LDA gives LiH3NBr (space group P21) (remark: doubtful: it includes the strain energy of another functional's geometry) an E_f of -0.98 eV atom⁻¹.

PBEsol+SOC predicts that tetragonal AuNi2CrN (space group P4/mmm, no. 123) (remark: not the ground state) has a magnetic moment per atom of 0.51 μB per atom.

HSE06 gives TiZnAl (space group P63/mmc) (-2% uniaxial strain along [1-100]) a computed band-gap energy of 0.00 eV.

LDA predicts that triclinic C20H13Br2Sb (space group P-1, no. 2) has a computed minimum vertical band gap of 2.932 eV.

optB88-vdW predicts that monoclinic C5H13Cl3N2Cd (space group P2_1, no. 4) (on the lattice of C5H13Cl3N2Zn) has a me* of 1.38 m₀.

MACE-MPA-0 (machine-learned potential) predicts that monoclinic CuNi2Se6 (space group C2/m, no. 12) (remark: doubtful: it includes the strain energy of another functional's geometry) has an E_f of -0.16 eV atom⁻¹.

LAK predicts that trigonal Al2Mn6O (space group P-3m1, no. 164) has a N(E) within ~0.2 eV of EF of 0.585 states/eV per atom, a spin polarization near the Fermi level of -40.31 % and a maximum spin magnetic moment on a single atom of 3.650 μ_B.

BEEF-vdW gives paramontroseite VO2 (-2% uniaxial strain along [001]) a N(E) within ~0.4 eV of EF of 0.510 states/eV per atom, a spin polarization near the Fermi level of 95.31 % and a maximum spin magnetic moment on a single atom of 1.050 μ_B.

HSE06 gives cubic AlMn (space group Pm-3m, no. 221) (-0.75% uniaxial strain along [111]) a N(E) within ~0.2 eV of EF of 0.316 states/eV per atom, a spin polarization near the Fermi level of -34.30 % and a maximum spin magnetic moment on a single atom of 3.452 μ_B. In the lab, unstrained AlMn (τ, P4/mmm) shows an ordered moment of 1.94 μB (for Mn).

PBEsol+DMFT predicts that orthorhombic MnCu2I4 (space group Fmm2, no. 42) (on the lattice of Cu2CoI4) has a largest lasting magnetic moment of any d shell in the paramagnetic regime of 4.864 μ_B and a largest instantaneous d-electron local moment of 4.878 μ_B.

optB88-vdW gives monoclinic C12H12S4 (space group P2_1/c, no. 14) a me* of 2.93 m₀.

PBEsol predicts that tetragonal NpCu4O5 (space group I4/m, no. 87) has a lowest optical phonon frequency at Γ (imaginary shown as negative) of -26.71 1/cm.

PBEsol predicts that trigonal ordered MgS0.5Se0.25Te0.25 (space group P3m1, no. 156) has a lowest optical phonon frequency at Γ (imaginary shown as negative) of 35.01 1/cm.

PBEsol gives an isolated sheet of ordered SnSe0.75Te0.25 (+0.75% biaxial strain in its plane) an EA of 3.56 eV.

r²SCAN gives cubic Zr6Hf2ON (space group Fm-3m, no. 225) (-0.5% uniaxial strain along [110]) a N(E) within ~0.2 eV of EF of 0.768 states/eV per atom, a strain energy Es of 0.299 meV/atom and a uniaxial stress (tension positive) of -1.004 GPa.

r²SCAN predicts that LiLa2TaO6 (space group P21/c) has an E_f of -3.40 eV atom⁻¹.

PET-OMat-S (machine-learned potential) gives tetragonal Al4InRhSc (space group P4/mmm, no. 123) an E_f of -0.57 eV atom⁻¹.

PET-OMAD-S (machine-learned potential) predicts that hexagonal ScYCTe (space group P6_3mc, no. 186) has a lowest optical phonon frequency at Γ (imaginary shown as negative) of 78.27 1/cm.

HSE06 predicts that WMn2InB4 (space group Pmmm) has a computed band-gap energy of 0.00 eV.

vdW-DF-cx gives monoclinic PdHf2Si2 (space group C2/m, no. 12) a N(E) within ~0.2 eV of EF of 0.400 states/eV per atom.

HSE06 predicts that trigonal Nb2C (space group P-3m1, no. 164) (+1.5% biaxial strain in the (10-10) plane) has a N(E) within ~0.2 eV of EF of 0.213 states/eV per atom, an average vF of 3.804 10⁵ m/s, a strain energy Es of 7.334 meV/atom and a mean biaxial stress (tension positive) of 6.290 GPa.

rev-vdW-DF2 gives monoclinic Au2PdF5 (space group C2/m, no. 12) (+1% uniaxial strain along [100]) a computed band-gap energy of 0.00 eV.

r²SCAN gives rhombohedral SrPbSTe (space group R3m, no. 160) a me* of 0.24 m₀.

PBEsol predicts that tetragonal HgF2 (space group P4_2/mnm, no. 136) (remark: doubtful) has an average nearest-neighbor distance of 2.280 Å.